DFT results

Formula & System & Functional & Remark & XPS chemical shift ΔE_b of the In 3d level relative to its mean in the defect-free film [eV] \\
\hline
amorphous InGaZnO4 & In atom (with a share of the trapped electrons; neighbours O at 2.13, 2.21, 2.32 and 2.35 Å; nearest metal Zn at 2.89 Å; 3.44 Å from the defect) at an O vacancy holding one H (charge -1; as H on metal; the missing O was bonded to 1 In, 1 Ga and 2 Zn; nearest metals Ga at 1.7 Å, Zn at 2.0 Å, Zn at 2.4 Å, In at 3.1 Å and Ga at 3.2 Å) & LAK ΔSCF on r²SCAN geometries & not checked against measurements; a learned potential made the glass; it may ionize in a larger cell; metals trap two of the electrons, and in HSE06 such forms are almost never as stable as charge +1; without the cell's charged background, about 0.2 eV higher per unit of positive charge & -0.72 \\